DFT results

At the ωB97M-V//ωB97X-D3(BJ) level, the gas-phase abstraction Co(EtCp)2 + CH3 → Co(cyclo[C(CHCH3)CHCHCHCH])(EtCp) + CH4 (remark: this method missed its lab check on transition metals' reaction enthalpies) shows a ΔH_rxn at 298 K of -76.8 kJ mol⁻¹, a Gibbs free energy of the products relative to the reactants at 100 °C and 1 bar of -78.9 kJ mol⁻¹, a Gibbs free energy of the products relative to the reactants at 200 °C and 1 bar of -78.6 kJ mol⁻¹, a Gibbs free energy of the products relative to the reactants at 300 °C and 1 bar of -78.1 kJ mol⁻¹ and a Gibbs free energy of the products relative to the reactants at 400 °C and 1 bar of -77.4 kJ mol⁻¹.
At the r2SCAN molecular dynamics level, the recoil ejection of ZnBr from the surface of a-InGaZnO4 with each replaced O exchanged for 2 Br, 0.9 per nm², starting from the bare surface (single trajectory, E_recoil = 12.58 eV, ZnBr with its bridging ligands kicked collectively along the outward normal, 2 Zn–O + 1 Zn–Br + 1 Br–Zn bonds to the surface, Zn depth 1.53 Å below the top atom, cell area 1.16 nm², 0 K) (remark: a learned potential made the glass) shows a strongest force attracting the ZnBr species back towards the surface of 2.80 eV/Å, a ZnBr rise at max. force of 2.58 Å, a polar ejection angle θ of ZnBr at the moment of escape of 40 deg, an in-plane translational energy of ZnBr on leaving the surface of 1.35 eV, an internal (rotational + vibrational) kinetic energy of the ejected ZnBr as it comes clear of 0.76 eV and a substrate kinetic energy as ZnBr escapes from the surface of 1.07 eV.